When gaseous Co(C12H13)2 (C12H13 has SMILES Cc1cc2c(C)ccc(C)[c-]2c1) (from the crystal with space group P-1, 1 formula unit per primitive cell) is calculated with r²SCAN on an unrelaxed geometry taken from a crystal, the energy of the S = 3/2 state relative to the S = 1/2 state is 106 kJ/mol and the energy of the S = 5/2 state relative to the S = 1/2 state is 429 kJ/mol.